Simulation summary

Compound  Case  Method  Remark  Result
S at the Σ11 (113)[1-10] symmetric tilt grain boundary in bcc Mo  one solute atom per 0.99 nm²  PBEsol  only its sign in r2SCAN was checked against measurements  Δ(2γ_int) per solute atom in the Rice-Wang model, solute in the as-cleaved position (negative = embrittling) -1.54 eV
Ni at the (11-22)[1-100] symmetric tilt grain boundary in hcp Ru  one solute atom per 0.95 nm²  PBEsol  only its sign in r2SCAN was checked against measurements  Δ(2γ_int) per solute atom in the Rice-Wang model, solute at its most stable site on either fracture surface (negative = embrittling) -0.60 eV